Compound; Space group; Case; Theory; Remark; Result
cubic Mn4Rh7Ge6; Im-3m; -; r2SCAN; -; E_f -0.48 eV/atom
tetragonal Hf8Ni9Sn8; P-4m2; -; r2SCAN; -; net spin moment 0.00 μ_B/atom
tetragonal GaTiTaO6; P42nm; -; PBE+D3; -; E_f -2.63 eV/atom
tetragonal Cu2CdI4; I-42m; -; r2SCAN+rVV10; -; net spin moment 0.00 μ_B/atom
tetragonal CsAcMo2O8; I-4; -; r2SCAN; -; net spin moment 0.00 μ_B/atom
rhombohedral MgCd4Cl10; R-3m; -; r2SCAN+rVV10; -; E_f -1.58 eV/atom
AcSBr; P63mc; (10-12) surface; r2SCAN+rVV10; perhaps lowered by a distortion; γ_surf 0.49 J/m²
rock-salt neptunium antimonide; -; -; r2SCAN; -; "crystal density 9.28 g/cm^3; energy relative to competing phases -84 meV per atom; atomization energy per atom 4.43 eV/atom; DOS at the Fermi level 0.19 per eV per atom"
rhombohedral UZrB24; R-3m; -; r2SCAN; -; E_f -0.25 eV/atom
rhombohedral LiMgF3; R3c; -; TASK; -; calculated TASK band gap indirectness (E_dir − Eg) 0.00 eV
tetragonal BaMg2Ag3; I4/mmm; -; r2SCAN; -; E_f -0.09 eV/atom
negatively charged NV center with a back tin atom in cubic SiC strained by (−2%, +1.5%, −2%); -; -; VASP (PBE); -; "spin-Hamiltonian parameter D 1448 MHz; isotropic hyperfine coupling of ¹³C at C1 63.9 MHz; anisotropic component b of the hyperfine interaction with ¹³C at C1 21.5 MHz"
monoclinic AsTe3; P21/m; non-spin-polarized; r2SCAN+rVV10; -; "crystal density 6.57 g/cm^3; atomization energy per atom 2.55 eV/atom; DOS at the Fermi level 0.271 per eV per atom"
CaMgNi; P-62m; -; r2SCAN; -; "crystal density 3.26 g/cm^3; energy relative to competing phases 77 meV per atom; atomization energy per atom 2.87 eV/atom; DOS at the Fermi level 0.42 per eV per atom"
CuAlS2:Be ([Be] = 10^19.58 cm⁻³, growth temperature 680 °C, anion share 1, Cu share 0.5); -; -; VASP (PBEsol); -; "log10 of the free hole concentration p in cm⁻³ 20.49; log10 of the compensating charge concentration in cm⁻³ 16.71; dopant chemical potential relative to saturation -0.198 eV"
Rb2CaHf8N12; C2/m; -; r2SCAN; -; E_f -1.71 eV/atom